We ran PBEsol ΔSCF on r2SCAN+rVV10 geometries on a surface Al atom (bonded to 6 Ru and 4 Al, and to Al of the adsorbate; 0.1 Å below the adsorbate-free surface's top heavy atom) beside intact adsorbed AlMe3 on bare RuAl(110) (coverage 1.00 per nm²) (remark: its lab check passed, but had no case like this) and found that its Al 2p3/2 relative binding energy (substrate line set to zero) is 0.15 eV.
We ran RPBE ΔSCF on r2SCAN+rVV10 geometries on a surface Al atom (bonded to 6 Ni and 2 Al, and to N of the adsorbate; 0.4 Å above the adsorbate-free surface's top heavy atom) beside intact adsorbed Sn(NMe2)4 on bare NiAl(110) (coverage 1.08 per nm²) (remark: its lab check passed, but had no case like this; partly dissociated, with a bond stretched by over 18%) and found that its Al 2p3/2 relative binding energy (substrate line set to zero) is 0.24 eV.
We ran PBEsol ΔSCF on r2SCAN+rVV10 geometries on a surface Al atom (bonded to 4 O, and to O of the adsorbate; 2.4 Å below the adsorbate-free surface's top heavy atom) beside reacted CO2 (turned into CHO3 (with OH from the slab, on Al)) on a-Al2O3 with OH coverage of 7.2 nm⁻² (coverage 0.90 × 10¹⁴ cm⁻²) (remark: one small patch, and a learned potential made the glass; the surface is metastable, as it has a lower form; other products may be lower) and found that its Al 2p3/2 relative binding energy (substrate line set to zero) is 1.07 eV.
When a surface Al atom (bonded to 3 N, and to O of the adsorbate; level with the adsorbate-free surface's top heavy atom; Al-N 1.84 to 1.89 Å, Al-adsorbate O 1.83 Å) beside reacted acetic acid (split into C2H3O2 (on Al) and H (on N)) on clean AlN(10-10) (coverage 1.08 × 10¹⁴ cm⁻²) is calculated with PBEsol ΔSCF on r2SCAN+rVV10 geometries (remark: its lab check passed, but had no case like this; other products may be lower), the Al 2p3/2 relative binding energy (substrate line set to zero) is 1.02 eV.